Q: What does DFT-PBEsol give for LaCe3In2Ge4 in Amm2?
A: The mean distance from Ce to its 15 nearest neighbours is 3.434 Å.

Q: What does DFT-r2SCAN give for a neutral La interstitial in CaLa₂Te₃ in P3̄m1, No. 164 (24 atoms per supercell, pure elements as reference)?
A: The defect formation energy is 3.11 eV.

Task: estimate the SevenNet-0 (machine-learned potential) result for Cs₂Rb₃CuSb₂ in R3m, No. 160.
Answer: transverse speed of sound in a polycrystal 1.336 km/s and elastic Debye temperature 127.6 K

Q: What does DFT-HSE06 give for the LaIrSb (101̄0) surface in P6̄2m, No. 189 (film thickness 19.4 Å) (remark: doubtful: it includes the strain energy of another functional's geometry)?
A: The surface energy is 0.88 J/m².

Task: estimate the DFT-r2SCAN result for a neutral Co-on-Si antisite in Mn2CoSi in I4/mmm (32-atom cell) (remark: doubtful: the cell may not be fully relaxed).
Answer: density of states within about 0.4 eV of the Fermi level 0.606 states/eV per atom and net spin moment of the cell 54.52 μB

Task: estimate the DFT-HSE06 result for Ge at the Al position in AlTaC₂ in P3m1, No. 156 (on 1 of 9 sublattice sites) (remark: doubtful: it includes the strain energy of another functional's geometry).
Answer: substitution energy 2.09 eV

Task: estimate the SG4 result for the neutral Rh vacancy in Ti₃Rh₂NiGaAl₂ in Amm2, No. 38 (27 atoms per supercell, pure elements as reference) (remark: doubtful: it includes the strain energy of another functional's geometry).
Answer: defect formation energy 3.34 eV

Task: estimate the TPSS result for Li₂SrSe₂ in P3̄m1, No. 164.
Answer: mean electron mass 0.62 electron masses

Task: estimate the DFT-HSE06 result for a neutral Ge antisite on the Si site (site 1 of 4) in ordered Ge₀.₁₂₅Si₀.₈₇₅ in P4̄m2, No. 115 (64-site supercell).
Answer: computed widest gap near the Fermi level 1.101 eV and computed gap between filled and empty levels 1.101 eV

Task: estimate the DFT-HSE06 result for Au at the Pt position in skutterudite SrPt₄Ge₁₂ (with 25% gold) (remark: doubtful: the average over energy may be far from the value at the Fermi level itself, and can even change the other way).
Answer: density of states within about 0.4 eV of the Fermi level 0.384 states/eV per atom

Q: What does optPBE-vdW give for the MgY₂Sc (110) surface in P4/mmm, No. 123 (film thickness 9.9 Å)?
A: The work function is 3.23 eV.

Task: estimate the DFT-r2SCAN result for the BeZnTe₂ (110) surface in I4̄2d, No. 122 (film thickness 4.1 Å).
Answer: surface energy 0.29 J/m²

Q: What does DFT-PBEsol give for BaPdSiGe₂ in Fmm2, No. 42?
A: The volume is 20.5 Å³ per atom.

Task: estimate the DFT-HSE06 result for a neutral H vacancy (14-fold site) in Sr7H12Br2 in P-6 (63-atom cell).
Answer: mean outward shift of the defect site's first shell of neighbours 0.015 Å and largest shift of a host atom 0.061 Å

Q: What does PBEsol+DMFT give for Rh₂In₂Sn in P4/mbm, No. 127?
A: The largest lasting moment of a d shell in the paramagnet is 0.041 μB, the largest instantaneous moment of a d shell is 1.115 μB and the mass enhancement of the quasiparticles is 1.070.

Q: What does DFT-r2SCAN give for Mg₁₂B₂₃C in R32, No. 155 (distant pair)?
A: The density of states within about 0.4 eV of the Fermi level is 0.204 states/eV per atom and the interaction energy of the pair (negative for attraction) is -0.007 eV.

Task: estimate the WC result for the (010) surface of Al5P3As2 in Cm (5.9 Å film).
Answer: ionization potential 5.38 eV

Q: What does DFT-HSE06 give for Ge at the In position (site 1 of 4) in In₂Ga₂P₃As in Pm, No. 6 (on 1 of 8 sublattice sites) (remark: doubtful: it includes the strain energy of another functional's geometry)?
A: The substitution energy is 1.52 eV.

Q: What does DFT-r2SCAN give for ordered InP₀.₄Sb₀.₆ in Imm2, No. 44?
A: The volume is 31.1 Å³ per atom.

Q: What does DFT-PBEsol give for wurtzite-derived Mg₂SbN₃?
A: The energy of formation is -0.44 eV per atom.

Task: estimate the DFT-HSE06 result for the Pb₄CdSTe₄ (112̄0) surface in R3̄m, No. 166 (film thickness 8.8 Å).
Answer: electron affinity 3.54 eV

Task: estimate the DFT-HSE06 result for the (010) surface of Mg2Cd3STe4 in Cm (6.7 Å film).
Answer: computed smallest direct gap 2.670 eV

Task: estimate the DFT-PBEsol result for Nb at the Mo position in MoN in P3m1, No. 156 (on 1 of 18 sublattice sites).
Answer: substitution energy -1.69 eV

Q: What does DFT-PBEsol give for the Ti₄InGeC₂ (112̄0) surface in P6̄m2, No. 187 (film thickness 7.7 Å)?
A: The density of states within about 0.2 eV of the Fermi level is 0.619 states/eV per atom.